Computed values

Task: estimate the DFT (r2SCAN) result for Y2AgZnAs2O2 (space group P-4m2, tetragonal).
Answer: L* value 49, CIELAB a* -7, CIELAB b* -15 and CIELAB chroma 17

Task: estimate the r2SCAN+U+rVV10 result for ordered FeI2.5Br0.5 (space group P1, triclinic).
Answer: conduction-band effective mass 4.60 m₀